Formula & Space group & System & Functional & Remark & Result & lab value \\
\hline
NbTaC & P3m1 & - & GGA-PBE & without LO-TO splitting & highest-frequency Γ mode without LO–TO splitting 630 1/cm & - \\
monoclinic TaWTiN$_{3}$ & Cm & +1% [010] uniaxial strain & GGA-PBE & doubtful & average DOS within approximately ±0.2 eV of the Fermi level 0.097 states/eV per atom & - \\
LaSb2FeO6 & R3 & - & GGA-PBEsol & - & lattice constant a 5.955 angstrom; unit-cell parameter c 14.25 angstrom; calculated density 6.079 g/cm³; mean NN distance 2.054 angstrom; shortest O–neighbor distance in the first coordination shell 2.009 angstrom; longest O–X distance (X = first-shell neighbor) 2.274 angstrom & - \\
monoclinic MgGa$_{2}$S$_{2}$Se$_{2}$ & C2 & (001) in-plane biaxial strain of +2.25% & HSE06@PBE & - & calculated min. direct gap 3.130 eV & - \\
wurtzite CdTe & P63mc & - & DFT-LDA & doubtful: it includes the strain energy of another functional's geometry & ΔE relative to the B1 phase -113.3 meV per atom & - \\
Fe3AlC & Pm-3m & on the lattice of Ti3AlC & DFT-LDA & - & net spin moment 1.2 Bohr magnetons per atom & - \\
monoclinic Mg$_{4}$Cr$_{3}$B$_{5}$ & C2/m & - & GGA-PBE & - & highest spin magnetic moment among all atomic sites 2.670 μB & - \\
beta-Ga$_{2}$Se$_{3}$ & Cc & (100) in-plane biaxial strain of -1.5% & HSE06@PBE & - & calculated min. direct gap 1.794 eV & unstrained Ga2Se3 (β, Cc): band gap 1.98 eV (300 K, electrical) \\
tetragonal CaPbRu$_{2}$O$_{6}$ & I$\bar{4}$2m & constrained to the SrPbRu$_{2}$O$_{6}$ lattice & GGA-PBE & - & net spin moment 0.3 Bohr magnetons per atom & - \\
rhombohedral GaAlO$_{3}$ & R3 & biaxially strained by +3% in the (0001) plane, cell otherwise fixed & PET-OMat-S (machine-learned potential) & - & E$_{strain}$ 25.79 meV per atom; mean in-plane stress (negative in compression) 13.07 GPa & - \\
monoclinic SnGeSi$_{2}$O$_{8}$ & Pm & pressure: 7.5 GPa & GGA-PBE & - & longest Ge–X distance (X = first-shell neighbor) 1.910 angstrom; ΔV/V -3.102 % & - \\
trigonal HgZnS$_{2}$ & P3m1 & (0001) in-plane biaxial strain of +0.8% & Stillinger-Weber (force field) & - & atomic volume 23 Å³/atom & - \\
Ge2SiC & Pmm2 & +1% uniaxial strain along [010] & PET-MAD-S 1.6 (machine-learned potential) & doubtful: it relaxed to a cell whose proportions differ from the given one's by over 8% & lowest zone-center optical phonon frequency (negative if imaginary) 145.4 1/cm & - \\
VW2MoSi8 & P2/m & -1% biaxial strain in the (010) plane & r2SCAN meta-GGA & - & longest V–X distance (X = first-shell neighbor) 2.587 angstrom; strain along the (010) plane normal 0.312 % & - \\
GaAlSb2 & R3m & +0.5% biaxial strain in the (0001) plane & PBE+D3 & - & atomic volume 30 Å³/atom & - \\
ZrSnSe4 & P-3m1 & +1% biaxial strain in the (0001) plane & DFT-LDA & - & calculated min. direct gap 0.964 eV & - \\
orthorhombic Zr$_{4}$CN$_{3}$ & Pmmm & - & r²SCAN+rVV10 & - & average DOS within approximately ±0.2 eV of the Fermi level 0.301 states/eV per atom & - \\
tetragonal Fe$_{2}$PBr & P4mm & ferromagnetic (110) planes stacked antiferromagnetically & PBE+D3(BJ) & - & calculated density 5.267 g/cm³; mean NN distance 2.264 angstrom & - \\
hexagonal B$_{2}$NAs & P$\bar{6}$m2 & - & rev-vdW-DF2 & - & ΔH$_{f}$ 0.7 eV/atom & - \\
CdF2 & P42/mnm & - & GGA-PBEsol & - & calculated density 5.486 g/cm³; mean NN distance 2.214 angstrom; lattice constant a 5.102 angstrom; unit-cell parameter c 3.498 angstrom; average of the 6 shortest interatomic distances from the Cd site 2.229 angstrom & CdF2 (Fm-3m): density 6.33 g/cm³ (298 K) \\
orthorhombic CaMgAsI & Pmm2 & (001) in-plane biaxial strain of +3% & HSE06@PBE & - & calculated min. direct gap 2.062 eV & - \\
Pt2Ni2GeSi3 & Pm & -0.8% biaxial strain in the (010) plane & PET-OMat-S (machine-learned potential) & - & E$_{strain}$ 0.736 meV per atom; mean in-plane stress (negative in compression) -1.064 GPa & - \\
tetragonal Hg$_{3}$Fe$_{4}$O$_{6}$F$_{6}$ & I$\bar{4}$2m & - & PBE+U & - & lattice constant a 9.063 angstrom; unit-cell parameter c 9.061 angstrom & - \\
Nb5Al2C3 & R-3m & - & GGA-PBEsol & - & lattice constant a 3.093 angstrom; unit-cell parameter c 49.37 angstrom; calculated density 6.753 g/cm³; mean NN distance 2.308 angstrom; shortest C–neighbor distance in the first coordination shell 2.162 angstrom; longest C–X distance (X = first-shell neighbor) 2.219 angstrom & - \\
hexagonal AlIn$_{2}$GaO$_{6}$ & P$\bar{6}$m2 & - & rVV10 & - & hole eff. mass (directional harmonic avg.) 2.027 mₑ & - \\
tetragonal Mg$_{7}$La & P4/mmm & (001) in-plane biaxial strain of +2% & r2SCAN meta-GGA & - & D(E$_{F}$) 0.525 states/eV per atom; E$_{strain}$ 3.592 meV per atom; mean in-plane stress (negative in compression) 1.147 GPa & - \\
HfSSe & - & nanosheet & DFT-LDA & doubtful & E$_{vac}$ − E$_{CBM}$ 5.2 eV & - \\
monoclinic PdPtNi$_{2}$Si$_{4}$ & Pm & - & WC & doubtful: it includes the strain energy of another functional's geometry & ΔH$_{f}$ -0.6 eV/atom & - \\
monoclinic Ga$_{4}$PAs$_{3}$ & Cm & - & SevenNet-0 (machine-learned potential) & - & ΔH$_{f}$ -0.4 eV/atom & - \\
monoclinic HfZrO$_{4}$ & Pc & pressure: 4.5 GPa & PET-OMAD-S (machine-learned potential) & - & atomic volume 11 Å³/atom & - \\
tetragonal PbSnBr$_{4}$ & P4/nmm & - & rVV10 & - & calculated band-gap energy 1.1 eV & - \\
trigonal Ge$_{2}$SbScTe$_{5}$ & P3m1 & (0001) in-plane biaxial strain of +1.2% & PBE0 & - & calculated min. direct gap 1.279 eV & - \\